Calculated properties

When Sr₂ScAuO₆ in No. 225 (at a pressure of 6 GPa) is calculated with PBEsol0, the computed bandgap is 4.1 eV.